According to DFT (r2SCAN), In2 Ir3 Sn1 Y3 in Amm2 has an asymmetry parameter of the electric field gradient at Sn of 0.21.
According to r2SCAN+U, Mn1 O6 Sr2 Ta1 in P2_1/c has an asymmetry parameter of the electric field gradient at Sr of 0.56 and an asymmetry parameter of the electric field gradient at Mn of 0.09.
According to DFT (r2SCAN), Au2 Cu3 La2 in C2/m has an asymmetry parameter of the electric field gradient at La of 0.02, a principal EFG component Vzz at the Au site of 25.4 ×10²¹ V/m² and an asymmetry parameter of the electric field gradient at Au of 0.64.
According to DFT (r2SCAN), Hf2Ta3Ir in P63/mmc has an asymmetry parameter of the electric field gradient at Ta of 0.81.
At the DFT (r2SCAN) level, Au6 Hf1 Pd5 in Immm shows an asymmetry parameter of the electric field gradient at Hf of 0.46.
At the DFT (r2SCAN) level, Sr2Au6ZnGe in C2/m shows an asymmetry parameter of the electric field gradient at Ge of 0.16.
At the DFT (r2SCAN) level, Ni1 Pt1 Rh1 V1 in I-4m2 shows an asymmetry parameter of the electric field gradient at Rh of 0.13, a principal EFG component Vzz at the Pt site of 7.52 ×10²¹ V/m² and an asymmetry parameter of the electric field gradient at Pt of 0.05.
At the r2SCAN+rVV10 level, Bi11Sb in Cm shows an asymmetry parameter of the electric field gradient at Sb of 0.04.